Simulation summary

With one-shot HSE06 on r2SCAN+rVV10 orbitals and geometries, we obtain for an m-ZrO2 (-111) slab in vacuum (P21/c, 6 cation layers) (2 Zr of the outermost cation layer replaced by Sc, with 1 O vacancy, per 44 Å² cell, no adsorbates) (remark: not checked against measurements; the k-mesh can miss a band edge) an ionisation energy (face near the dopants) of 6.87 eV, an ionisation energy (far face) of 7.60 eV, an electron affinity (face near the dopants) of 1.78 eV, an electron affinity (far face) of 2.50 eV and a theoretical band gap (counting any surface states) of 5.09 eV.
Calculations on GaN(0001) with NH2 on three of every four top Ga atoms and NH3 on the fourth, with adsorbed Cl2 (adsorbed without dissociation, 0.95/nm²) with RPBE-D3//r2SCAN+rVV10 (remark: not checked against measurements; the slab has an unscreened polarization field) yield an adsorption energy (negative if bound) of -0.59 eV.
Calculations on an O atom (bonded to 1 In and 2 Ga; 3.66 Å from the defect) at an O vacancy with one H 2.4 Å away (charge -1; as H on metal; the missing O was bonded to 1 In and 2 Ga; the metals nearest to the vacant site are Ga at 1.3 Å, In at 1.9 Å, Ga at 2.2 Å, Ga at 3.6 Å and In at 3.6 Å) in In-Ga-O in the amorphous phase (In:Ga at. ratio 1:1) with r²SCAN (remark: such values missed their lab check; a learned potential made the glass; metals trap two of the electrons, and in HSE06 such forms are almost never as stable as charge +1) yield a quadrupole coupling C_Q of ¹⁷O of 4.46 MHz and a field-gradient asymmetry η of 0.55.
With r2SCAN+rVV10, we obtain for Pd cluster with 5 atoms on Ag(111) (most stable three-dimensional or standing geometry) a shortest Pd-Pd distance within the cluster of 2.62 Å, a shortest distance to a surface Ag atom of 2.63 Å, a net Bader charge on the cluster of -0.47 e, a net Hirshfeld spin moment on the cluster of 0.0 μB and an adhesion energy against the free cluster frozen in this shape (positive if bound) of 7.69 eV.
Calculations on the reaction [Ta(C2H3O2)2(OH)3] + H2O ⇌ [TaO(C2H3O2)2(OH)2(H2O)]⁻ + H⁺ in aqueous solution (ligand, in any protonation state: acetate) with r2SCAN-D4/SMD//B3LYP-D4 with 12 explicit outer waters (remark: the same calculation in ωB97M-V/SMD missed its lab check; the method's mean absolute error on like measurements is 2.6 log units) yield a pKa at 25 °C of 0.0.
With LDA, we obtain for (Y, P) co-doped anatase TiO2 (1 Y_Ti + 1 P_Ti in 16 f.u.) (lowest-energy configuration found, zero stress, space group Pm, axes of the ideal anatase cell with a ≤ b) (remark: the same calculation in r2SCAN+rVV10 missed its lab check; the cell is polar, so this may be a frozen ferroelectric's response) a soft-mode frequency along a of 47 cm-1, a soft-mode frequency along b of 248 cm-1, a soft-mode frequency along c of 297 cm-1, a soft-mode share of the ionic permittivity along a of 0.18, a soft-mode share of the ionic permittivity along b of 0.12 and a soft-mode share of the ionic permittivity along c of 0.10.
With r²SCAN, we obtain for Ge substituting for In at the In core of a 90° Shockley partial in InP (F-43m) (Burgers vector 1/6⟨112⟩, line along ⟨110⟩, glide plane (111), core structure: glide set, with the double-period reconstruction, one defect per 16.7 Å of line) (remark: this method missed its lab check in Si; includes the potential of a charged line, which depends on the cell) a binding energy to the dislocation (positive if they attract, Fermi level 0.54 eV above the valence band) of 0.91 eV and a binding energy to the dislocation (positive if they attract, Fermi level 1.03 eV above the valence band) of 0.91 eV.
With HSE, we obtain for a Mg substitutional on Si adjacent to a Mg substitutional on Si (MgSi–MgSi) in alpha-quartz SiO2 (charge -1, spin 1/2, about C1 symmetry, nucleus: Mg with 4 O at 1.84 to 2.20 Å, part of the defect, 4.64 Å from the atom with the most spin) a quadrupole coupling eQVzz/h of ²⁵Mg of 13.2 MHz, a field-gradient asymmetry η of 0.73 and a net spin on the atom (in its Voronoi cell) of 0.000 electrons.
With DD-r2SCAN, we obtain for the Y vacancy (VY) in cubic Y2O3 (Ia-3) (Y site in a shell of 6 O, mean radius 2.28 Å, charge states +2 and +1 with net moments of 3 μB and 2 μB respectively) (remark: the spin is unsure; the host also self-traps holes; such values missed their lab check) a vertical emission energy if radiative (hole capture at charge +1) of 0.16 eV and a vertical photoionization energy (hole release from charge +2) of 2.89 eV.
With rev-vdW-DF2, we obtain for Ni(CH2CHCH2)2 adsorbed on (111)-oriented, Ni/Si-terminated NiSi after predeposition of 7.8 Ni atoms per nm² (simulation cell of 1.16 nm² in the surface plane) (remark: this method missed its lab check on clean surfaces; an adsorbed state may be short-lived) an adsorption energy (negative if bound) of -3.93 eV.
With r²SCAN, we obtain for Mn on Ga's site in β-Ga2O3 (C2/m) (octahedral Ga site, neutral, 4 unpaired electrons) an on-site force constant of Mn (softest direction) of 13.4 eV/Å², an on-site force constant of Mn (intermediate direction) of 22.4 eV/Å² and an on-site force constant of Mn (stiffest direction) of 23.8 eV/Å².
Calculations on the reaction HCOOH* → HCO* + OH* on Ru(10-15) precovered with 5.9 C2H5 per nm² (1.35 nm² cell) with optB88-vdW//rev-vdW-DF2 (remark: the same calculation in rev-vdW-DF2 missed its lab check on clean surfaces' barriers; the layer has a lower arrangement that the search missed; the barrier may be too high, as the path starts above the reactants' lowest state; the layer rearranges into a higher form than its reference, and a lower one may exist; the search may have missed a lower arrangement of the layer) yield an energy of the transition state less that on the clean surface, both relative to the gas of 0.97 eV.
Calculations on the gas-phase reaction Sn(CH3)F3 + HF → SnF4 + CH4 with PBE0-D3(BJ)//ωB97X-D3(BJ) yield a reaction enthalpy at 298 K of -11.7 kJ/mol.
Calculations on the reaction Ir(MeCp)(cod)* → Ir(cod)* + (MeCp)* on Ir(111) precovered with 5.6 CO per nm² (1.61 nm² cell, cod: 1,5-cyclooctadiene) with r2SCAN+rVV10//rev-vdW-DF2 (remark: the same calculation in rev-vdW-DF2 missed its lab check on clean surfaces' barriers; DFT didn't follow the whole path; the clean surface's value is doubtful) yield an energy of the transition state less that on the clean surface, both relative to the gas of 0.54 eV.
Calculations on an Au substitutional on Al (AuAl) in ordered AlSb0.125As0.875 (F-43m) (ordered alloy, 16e site, first shell of 3 As and 1 Sb atoms, mean neighbour distance 2.49 Å) with DD-RSH-CAM (remark: spin-orbit coupling matters here, and is left out; may be too deep; less sure for a partly filled d or f shell) yield a transition level above valence band (0/-1) of 0.64 eV and a transition level below conduction band (0/-1) of 1.15 eV.
Calculations on an O atom (in C12H9Co2O6; bonded to C, and to Si of the surface; O-C 1.23 Å, O-surface Si 1.74 Å) of reacted dicobalt hexacarbonyl tert-butylacetylene (split into C12H9Co2O6 (on N and Si) and H (on N)) on clean β-Si3N4(0001) surface (θ = 0.67 nm⁻²) with HSE06 ΔSCF on r2SCAN+rVV10 geometries (remark: its lab check passed, but had no case like this; the surface is metastable, as it has a lower form; other products may be lower) yield a core-level O 1s binding energy (from the vacuum level of the adsorbate-free surface, calibrated to one measured line) of 539.02 eV.
With r²SCAN, we obtain for an O atom (bonded to 1 In and 4 Zn; to 1 In and 3 Zn without the defect; 2.89 Å from the defect) at an O vacancy holding one H (charge +1; as H on metal; the missing O was bonded to 1 In and 3 Zn; nearest metals Zn at 1.9 Å, Zn at 2.0 Å, In at 2.3 Å, Zn at 2.6 Å and Zn at 3.4 Å) in In-Zn-O in the amorphous phase (In:Zn at. ratio 1:2) (remark: such values missed their lab check; a learned potential made the glass) a quadrupole coupling C_Q of ¹⁷O of -2.18 MHz and a field-gradient asymmetry η of 0.45.
Calculations on an ordered monolayer of the carboxylic acid C19H38O2 (R-COOH → RCOO* + ½ H2, R = octadecyl) on bare NiAl(110) (4.33 molecules per nm², 1 per cell) with r2SCAN+rVV10 on rev-vdW-DF2 geometries (remark: this kind of calculation missed its lab check; such changes were mostly too negative) yield a change in work function on coating of -1.93 eV.
With GGA-PBEsol, we obtain for the band of the bend of OH bonded to two Al (the 2nd highest in wavenumber of 3 such; one mode per cell) at the reacting site before the step O-H* + HfBr4 → O-HfBr3* + HBr on OH-terminated α-Al2O3(0001) with 15.3 bridging OH nm⁻² (lateral cell size 1.4 nm²) (remark: not checked against measurements; less sure, as it couples to atoms that were held; rough, from few k-points) an infrared intensity (per cell, summed over both in-plane directions) of 13 km/mol.
Calculations on an Al substitutional on Zr adjacent to a La substitutional on Zr (AlZr–LaZr) in ordered Hf0.5Zr0.5O2 (Pc) (polar orthorhombic phase, Hf and Zr in alternate (001) planes, charge -1, spin 1/2, about C1 symmetry, nucleus: Zr with 7 O at 2.06 to 2.22 Å, 2.15 Å from the atom with the most spin) with r2SCAN on HSE06 geometries (remark: this charge is never the stable one; the isotropic part is numerically unsure by about 3 MHz; the isotropic part lacks core polarization; in a test radical the isotropic part was over 25% off the all-electron value) yield an isotropic ⁹¹Zr hyperfine coupling a of 6.63 MHz.
Calculations on perovskite BaZrO3 with 1 Al for Zr and 1 Ta for Zr in 8 formula units (lowest arrangement found, stress-free, space group Pm-3m, pseudocubic axes a ≤ b ≤ c) with GGA-PBEsol (remark: not checked against measurements; its symmetry isn't settled) yield a lattice constant a of 4.133 Å, a lattice constant b of 4.133 Å, a lattice constant c of 4.133 Å, a volume per formula unit of 70.61 Å³ and a mean bond angle at the anions that join octahedra of 180.0 degrees.
Calculations on a HfSSe (Se-Hf-S from the bottom) on HfS2 bilayer in AbC AbC stacking (site order bottom to top, uppercase = anion, coherently strained layers) with rev-vdW-DF2 (remark: not checked against measurements; sensitive to the choice of valence shells) yield an interlayer spacing between the facing atomic planes of 2.986 Å.
Calculations on a vanadium substitutional on Si adjacent to the F interstitial in 4H-SiC (ground-state structure at each charge state q) with r²SCAN (remark: not checked against measurements) yield a lowest principal value of the elastic dipole (positive if it expands the crystal) (charge 0) of 14.2 eV, a middle principal value of the elastic dipole (positive if it expands the crystal) (charge 0) of 14.9 eV and a highest principal value of the elastic dipole (positive if it expands the crystal) (charge 0) of 16.6 eV.
Calculations on a tetragonal KNbO3(001) thin film (space group P4mm) with vanadium (001) top and bottom electrodes shorted together (16 cation planes thick, ending in NbO2 below and KO above, bcc V strained to fit the film, abrupt single-domain model, polarized away from the top interface, reached by spontaneous reversal from the opposite polarity, planes counted from the interface that the polarization points away from) with r2SCAN+rVV10 (remark: not checked against measurements; the electrode is strained by up to 5.8%) yield a density of states at the Fermi level in cation plane 1 of 0.028 per eV per cation, a density of states at the Fermi level in cation plane 2 of 0.47 per eV per cation, a density of states at the Fermi level in cation plane 3 of 0.0045 per eV per cation, a density of states at the Fermi level in cation plane 4 of 0.23 per eV per cation, a density of states at the Fermi level in cation plane 5 of 0.0028 per eV per cation and a density of states at the Fermi level in cation plane 6 of 0.16 per eV per cation.
Calculations on the reaction PH2* + H* → PH* + H2(g) (elimination from an adsorbed fragment; the group's H leaves with the other site's H) at a threefold atom at the trench's edge and the dimer atom that it bears (Ga-PH2 and As-H) on otherwise clean GaAs(001) with the β2(2×4) reconstruction (2.55 nm² slab cell) with RPBE//r2SCAN+rVV10 (remark: not checked against measurements) yield a reaction energy (to the separated products, at the best site found) of 0.45 eV.
With LDA, we obtain for anatase TiO2 co-doped with 1 Sc substituting for Ti and 1 interstitial Li per 16 formula units (lowest-energy config. found, stress = 0, s.g. Pmm2) (remark: not checked against measurements) a theoretical band gap of 2.04 eV.
Calculations on gaseous Ni(OH)(Me-amd) (name: (N,N'-dimethylacetamidinato)(hydroxo)nickel) with binary-encounter-Bethe (BEB) theory on G0W0 levels//ωB97X-D3(BJ) (remark: not checked against measurements) yield a total electron-impact ionization cross section at 50 eV of 18.7 Å², a total electron-impact ionization cross section at 70 eV of 20.4 Å², a total electron-impact ionization cross section at 100 eV of 20.6 Å², a total electron-impact ionization cross section at 200 eV of 17.5 Å², a total electron-impact ionization cross section at 500 eV of 11.0 Å² and a total electron-impact ionization cross section at 1000 eV of 6.85 Å².
With PBEsol ΔSCF on r2SCAN+rVV10 geometries, we obtain for a surface Ti atom (bonded to 4 O, and to O of the adsorbate; 1.5 Å below the adsorbate-free surface's top heavy atom) beside the adsorbed product of the step OH* + EtOH → OEt* + H2O on OH-terminated anatase TiO2(001) (4.7 terminal OH nm⁻²) (θ = 0.78 nm⁻²) (remark: the real surface's full reconstruction is left out; the product may have lower forms; less sure for a transition metal in a compound) a core-level Ti 2p3/2 binding-energy shift (relative to the substrate's own line) of -0.28 eV.
Calculations on a Cr substitutional on Sn (CrSn) in rutile SnO2 (charge -1, spin 3/2, about D2h symmetry) with PBEsol on HSE06 geometries (remark: not a gapped ground state in this method) yield a net spin on all the Cr atoms of 2.57 electrons, a net spin on all the O atoms of 0.24 electrons and a net spin on all the Sn atoms of 0.19 electrons.
With HISS, we obtain for a Si vacancy near the SiO2/SiC (4H) interface on the polar faces, structure model 4 (1.3 Å deep in 4H-SiC from interface 2, SiO2 on the (000-1) C face, 4-fold C-coordinated site) (remark: one site in one model; the defect moves or rebonds away from this site; includes a wider rearrangement of the stack; not converged with the cell's size; the same calculation in HSE06 missed its lab check) a transition level above valence band of 4H-SiC (+2/+1) of 1.34 eV and a transition level above valence band of 4H-SiC (+1/-1) of 2.86 eV.
Calculations on an O vacancy near the o-Hf0.5Zr0.5O2(100)/a-Al2O3 interface (in orthorhombic Hf0.5Zr0.5O2, 2.1 Å from interface 1, at a mixed 2Hf/1Zr coordinated site) with HSE (remark: one site in one model; shallow levels aren't counted) yield a stable charge with the Fermi level at the VBM of orthorhombic Hf0.5Zr0.5O2 of 2 e and a stable charge with the Fermi level at the CBM of orthorhombic Hf0.5Zr0.5O2 of -2 e.
With r2SCAN+rVV10//rev-vdW-DF2, we obtain for the dissociation of adsorbed Al(CH3)3 into adsorbed Al(CH3)2 and CH3 on the Al/Co-terminated CoAl(110) surface bearing 6.6 CO per nm² (simulation cell of 0.91 nm² in the surface plane) (remark: the same calculation in rev-vdW-DF2 missed its lab check on clean surfaces' barriers; the layer rearranges into a higher form than its reference, and a lower one may exist; no saddle, as the path falls straight to the products; the slab's lower magnetic state isn't used; DFT didn't follow the whole path; the top lies below the separated reactants or products) an energy of the proposed path's top above the separately adsorbed products of 1.06 eV and an energy of the proposed path's top relative to the gas-phase reactant of -1.00 eV.